Computed values

AlFeCa2O5 (Ima2) was studied in HSE06, on the structure from r2SCAN+U, where its electronic permittivity equals 3.74.

Within r2SCAN meta-GGA, Ti4MgO8 (F-43m) is found to have a shear modulus of 70 GPa and a Young's modulus of 181 GPa.

Mo2SmLiO8 (P1) was studied in HSE06 hybrid DFT, where its volume equals 12.9 Å³/atom.

Within r2SCAN meta-GGA, Ag2SrSi2 (I4/mmm) is found to have a phonon-limited resistivity at 300 K of 10.2 μΩ cm.

Within HSE06 hybrid DFT, CrTiSbO6 (P42nm) is found to have a free path beyond which half of the heat is carried at 300 K by the Boltzmann equation in HSE06 of 98.5 nm and a share of the heat-carrying phonons' scattering that is by four-phonon collisions at 300 K by the Boltzmann equation in HSE06 of 2.7 %.

SrMgNiP2O8 (P-1) was studied in r2SCAN+U, where its bulk modulus equals 82 GPa.

Within optB86b-vdW, Ba2PtZn (R3m) is found to have a volume of 35.9 Å³/atom.

Within Meep, on r2SCAN, Ag6LiF12 (R-3) is found to have a wire-grid extinction ratio at 193 nm of 3.0 dB and a wire-grid transmittance at 193 nm of 69 %.

Al2Sr3As4 (C2/c) was studied in PBEsol, on the structure from r2SCANh, of the electrons alone, at long wavelengths, where its refractive index in PBEsol equals 3.082 and its birefringence in PBEsol equals 0.154.

Within r2SCAN+rVV10, the InCd2AgSe4 (1 0 2) surface (I-42m) is found to have an ionization energy of 5.79 eV.

Within r2SCAN meta-GGA, Hf7TiO16 (P-1) is found to have a free path beyond which half of the heat is carried at 300 K by the Boltzmann equation in r2SCAN of 42.7 nm and a share of the heat-carrying phonons' scattering that is by four-phonon collisions at 300 K by the Boltzmann equation in r2SCAN of 5.0 %.

Sn7Ir5 (P-4n2) (wavelength: 633, thickness: 10) was studied in r2SCAN, for the best-conducting or the mean polarisation (remark: above a zero of ε1 at 1.11 eV that is too damped to count), where its energy of the lowest plasmon for the best-conducting or the mean polarisation equals 16.36 eV.

CsN (Immm) was studied in r2SCAN meta-GGA, where its highest vibration at Γ, without the longitudinal shift equals 1405 cm⁻¹, its scattering efficiency of the strongest Raman line between 700 and 1400 cm⁻¹ equals 0.0 10⁻⁹ per cm and steradian and its scattering efficiency of all the Raman lines between 700 and 1400 cm⁻¹, longitudinal ones aside equals 0.0 10⁻⁹ per cm and steradian.

TiScO (P4/nmm) was studied in r2SCAN, with independent particles, where its film's extinction coefficient k at 248 nm equals 1.92 and its film's refractive index n at 248 nm equals 1.48.

the Pd2K3O4 (1 3 0) surface (Cmcm) was studied in r2SCAN meta-GGA, where its work function equals 3.35 eV.

cubic Sn3Y was studied in anisotropic Eliashberg theory in r2SCAN, where its superconducting temperature by anisotropic Eliashberg theory in r2SCAN equals 7.6 K.

InZn2AgTe4 (I-4) (temperature: 300) was studied in r2SCAN meta-GGA, where its lattice thermal conductivity in its best direction at 300 K by the Boltzmann equation in r2SCAN equals 3.84 W/(m K), its mean lattice thermal conductivity with one isotope of each element at 300 K by the Boltzmann equation in r2SCAN equals 3.85 W/(m K), its share of the heat-carrying phonons' scattering that is by four-phonon collisions at 300 K by the Boltzmann equation in r2SCAN equals 21.1 %, its free path beyond which half of the heat is carried at 300 K by the Boltzmann equation in r2SCAN equals 144.8 nm, its lattice thermal conductivity along a at 300 K by the Boltzmann equation in r2SCAN equals 3.84 W/(m K) and its lattice thermal conductivity along b at 300 K by the Boltzmann equation in r2SCAN equals 3.84 W/(m K).

Within HSE06+D3, HgCuAgSiSe4 (I-4) is found to have a volume of 23.1 Å³/atom.

Within r2SCAN meta-GGA, Sr2YSbO6 (P21/c) is found to have a density of 5.69 g/cm³, an energy above competing phases of -72 meV/atom and a cohesive energy of 5.67 eV/atom.

Within r2SCAN meta-GGA, Ba4O3 (R-3m) is found to have a resistivity at 300 K of a square wire 8 nm wide in r2SCAN, with any correction for spin-orbit coupling of 87.7 μΩ cm, a Drude lifetime of the electrons at 300 K of 10.4 fs, a phonon-limited resistivity at 77 K by Ziman's formula in r2SCAN, with any correction for spin-orbit coupling of 14.65 μΩ cm, a plasma energy in r2SCAN of 2.38 eV, a rise of the phonon-limited resistivity with temperature at 300 K in r2SCAN, with any correction for spin-orbit coupling of 0.359 % per K and a ratio of the highest to the lowest resistivity by direction in r2SCAN, with any correction for spin-orbit coupling of 3.23.

Pd4Se (P-421c) was studied in r2SCAN meta-GGA, where its ratio of the second-greatest to the greatest of the three principal plasma energies equals 1, its share of sunlight that a flat surface absorbs equals 43 %, its transmittance of daylight through a film 10 nm thick equals 29 %, its plasmonic quality −ε1/ε2 at 633 nm equals 0.09, its reflectance at 633 nm equals 53 % and its contrast of the reflectance between polarisations at 633 nm equals 0 points.

Within HSE06 hybrid DFT, FeLaBaO4 (I4mm) is found to have a formation energy of -2.69 eV/atom.

Within r2SCAN meta-GGA, Ca2MnTiO6 (P21/c) is found to have a density of 4.34 g/cm³, an energy above competing phases of -11 meV/atom and a cohesive energy of 5.96 eV/atom.

Within r2SCAN meta-GGA, Sc4Ba3O9 (R-3) (temperature: 300) is found to have a lattice thermal conductivity in its best direction at 300 K by the Boltzmann equation in r2SCAN of 2.80 W/(m K), a mean lattice thermal conductivity with one isotope of each element at 300 K by the Boltzmann equation in r2SCAN of 2.74 W/(m K), a share of the heat-carrying phonons' scattering that is by four-phonon collisions at 300 K by the Boltzmann equation in r2SCAN of 11.9 %, a free path beyond which half of the heat is carried at 300 K by the Boltzmann equation in r2SCAN of 4.6 nm, a lattice thermal conductivity along a at 300 K by the Boltzmann equation in r2SCAN of 2.80 W/(m K) and a lattice thermal conductivity along b at 300 K by the Boltzmann equation in r2SCAN of 2.80 W/(m K).

Within r2SCAN meta-GGA, rock-salt ThC (Fm-3m) is found to have a density of 10.51 g/cm³, an energy above competing phases of -2 meV/atom, a cohesive energy of 7.19 eV/atom and a states at Fermi level of 0.40 per eV per atom. Experimentally, it has a density of 10.67 g/cm³ (NaCl type, x-ray) and a cohesive energy of 7.35 eV per atom (cubic, atomization energy from thermochemical data at 298 K).

betaII-ZnLi2SiO4 was studied in r2SCAN+U, where its formation energy equals -2.57 eV/atom.

Within HSE06 hybrid DFT, Mn2GeO6 (P-31m) is found to have a computed band gap of 3.01 eV.

RbCuMnS2 (Cmme) (temperature: 300) was studied in Boltzmann equation in the hybrid HSE06, where its mean width of the phonons, as a share of their frequency, at 300 K by the Boltzmann equation in HSE06 equals 9.15 %.

the famatinite-type In0.25Ga0.75P (2 1 1) surface was studied in r2SCAN meta-GGA, where its surface energy equals 0.99 J/m2.

Within r2SCAN meta-GGA, the CaBa2O3 (10-13) surface (P-3m1) is found to have a surface energy of 0.57 J/m2.

the PdCuSbS3 (1 0 1) surface (P212121) was studied in r2SCAN meta-GGA, where its surface energy equals 0.41 J/m2.

Co3W3N (Fd-3m) was studied in r2SCAN meta-GGA, where its density equals 14.82 g/cm³, its energy above competing phases equals 81 meV/atom, its cohesive energy equals 6.18 eV/atom and its states at Fermi level equals 0.58 per eV per atom.